Computed values

Formula	Symmetry	Functional	Lowest optical phonon at the zone centre (negative if imaginary) [cm⁻¹]
Pd2Au2Al	I4/mmm	DFT-PBEsol	70.83
Sc2TiAs3	I4/mmm	SevenNet-0 (machine-learned potential)	53.00
Ni4Pt5Fe4	No. 87	PET-OMat-S (machine-learned potential)	85.19
Y2BaS3	No. 164	DFT-PBEsol	91.03
ZrSbSe	Immm	DFT-r2SCAN	76.09
Mo5Ta3	No. 107	EAM (force field)	107.0
Ag2CuAl2	R3m	EAM (force field)	51.06
GaScO3	No. 15	DFT-PBEsol	85.26